DFT-LDA run on WSiC2 (space group P3m1), neutral Si-on-W antisite (site 1 of 2), 32-atom cell finished: average DOS within approximately ±0.4 eV of the Fermi level = 0.317 states/eV per atom
r2SCAN meta-GGA run on ZrAl3 (zirconium trialuminide) (space group No. 12) finished: a-axis lattice constant = 5.655 Å, b lattice parameter = 5.656 Å, cell length c = 9.072 Å